| crystal | symmetry | system | method | remark | result |
|---|---|---|---|---|---|
| Ta7Sn2H | I4/mmm | - | r²SCAN | - | computed E_gap 0.00 eV |
| MgCdSi2P4 | I-4 | - | r2SCANh | - | computed minimum direct energy gap 2.19 eV; computed energy gap including spin-orbit interaction 2.18 eV; ρ_calc 3.14 g/cm^3; E_hull (compound itself excluded from the hull) -2 meV per atom |
| Sc5Zr3 | Amm2 | - | r²SCAN | the magnetic order is undecided | magnetic moment per atom 0.20 μB per atom |
| Pd3Sn2Ge | Pnma | - | r²SCAN | - | ρ_calc 9.48 g/cm^3; E_hull (compound itself excluded from the hull) 3 meV per atom; atomisation energy per atom 4.26 eV per atom; density of states at the Fermi energy 0.26 per eV per atom |
| Cu3In3Pb2Sn | P3m1 | - | r²SCAN | - | ρ_calc 8.78 g/cm^3; atomisation energy per atom 3.06 eV per atom; density of states at the Fermi energy 0.365 per eV per atom |
| Ni3Rh2AgGa4Bi | P4/nmm | (001) surface, no spin | r²SCAN | - | work function Φ 4.09 eV |
| Cd4Al6Te13 | I-43m | - | r2SCAN+rVV10 | - | formation enthalpy -0.37 eV per atom |
| Cs2Nb3F9 | C2/m | - | r2SCAN+rVV10 | - | incompressibility 21 GPa |
| Sr3P2H4 | C2/m | - | r2SCAN+rVV10 | - | computed E_gap 1.23 eV |
| RhIrGe2 | Pmn21 | - | r²SCAN | - | incompressibility 176 GPa |
| BaPb2As2 | R-3m | - | vdW-DF3-opt2 | - | computed E_gap 0.00 eV |
| Zr2Ge2SbTe | P4/nmm | - | r²SCAN | - | formation enthalpy -0.75 eV per atom |